amorphous Ga-Zn mixed oxide with a molar Ga-to-Zn ratio of 5:1, Ga atom (bonded to 4 O; 3.32 Å from the defect) at an O vacancy holding one H (charge -1; as H on metal; the missing O was bonded to 3 Ga; nearest metals Ga at 1.5 Å, Ga at 1.5 Å, Ga at 1.8 Å, Ga at 3.3 Å and Ga at 3.5 Å) by HSE06 on r2SCAN geometries (remark: such values missed their lab check; a learned potential made the glass; metals trap two of the electrons) => ⁷¹Ga quadrupolar coupling constant C_Q 27.8 MHz
amorphous In-Ga mixed oxide with a molar In-to-Ga ratio of 1:5, Ga atom (bonded to 4 O; 3.30 Å from the defect) at an O vacancy (charge +2; the missing O was bonded to 1 In and 2 Ga; nearest metals Ga at 2.1 Å, Ga at 2.3 Å, In at 2.4 Å, Ga at 3.1 Å and Ga at 3.2 Å) by HSE06 on r2SCAN geometries (remark: such values missed their lab check; a learned potential made the glass; includes a lasting rearrangement of the glass; the sign means little, as η is near 1) => ⁷¹Ga quadrupolar coupling constant C_Q -19.6 MHz
amorphous Ga-Zn mixed oxide with a molar Ga-to-Zn ratio of 2:1, Ga atom (bonded to 5 O at 1.85 to 2.01 Å), no defects, quench #6 by HSE06 on r2SCAN geometries (remark: such values missed their lab check; a learned potential made the glass) => ⁷¹Ga quadrupolar coupling constant C_Q -9.6 MHz